compound, symmetry, system, theory, energy of adsorption of CO from the D4-corrected HSE06 hybrid functional [eV]
NaCu5Br12, P-1, (-111) surface, the study of adsorption in HSE06+D4 (starting from r²SCAN+rVV10's structures), -0.15
Zn3BeTe4, P-43m, (100) surface, the study of adsorption in HSE06+D4 (starting from r²SCAN+rVV10's structures), -0.28